Formula & Space group & Case & Method & Result \\
\hline
alpha-AlF$_3$ & - & fluorine self-interstitial (F$_\text{i}$) & HSE06 & FWHM at room temperature of the luminescence from electron capture by a centre of charge 0 0.99 eV \\
VOTe & Pmmn & - & r2SCAN+rVV10 & computed monolayer band gap 0.00 eV \\
ZnBaSi & P6$_3$/mmc & (10$\bar{1}$1) surface, Ba-terminated, with Zn beneath and, on the other side, Zn-terminated, with Si beneath & r2SCAN & γ$_{avg}$ 0.82 J m⁻²; mean direction-averaged surface stress (tensile positive) 0.3 N/m \\
Tl5Se2I & I4/mcm & (001) surface, ending in half a plane of I over 2 Tl & r2SCAN+rVV10 & I surface-atom displacement along the outward normal, referenced to the slab center -0.08 angstrom \\
double perovskite Ba2MgWO6 & Fm-3m & (111) surface, ending in half a plane of Mg over BaO3 & r2SCAN & Mg surface-atom displacement along the outward normal, referenced to the slab center -0.53 angstrom \\
ScCuSrSe$_3$ & P2$_1$/m & substitutional zirconium on the scandium site (ZrSc), at the allowed chemical potentials that minimize its formation energy & r2SCAN with HSE06 band edges & formation energy for E$_F$ in the middle of the band gap 0.24 eV \\
Ir$_2$NiBa$_3$O$_9$ & P6$_3$/mmc & neutral nickel vacancy (VNi), Ni-rich chemical potentials & r2SCAN+U & E$_{form}$ 2.13 eV \\
AlLa$_3$O$_6$ & Cmc2$_1$ & substitutional magnesium on the aluminum site (MgAl) & r2SCAN with HSE06 band edges & (1+/0) defect level above the top of the valence band 0.05 eV; (1+/0) defect level below the bottom of the conduction band 5.75 eV; (0/1-) defect level above the top of the valence band 0.97 eV; (0/1-) defect level below the bottom of the conduction band 4.83 eV \\